1. In2Te5 (Cmc21), sheet, 1 layer: DFT (LDA) E_form -0.10 eV atom⁻¹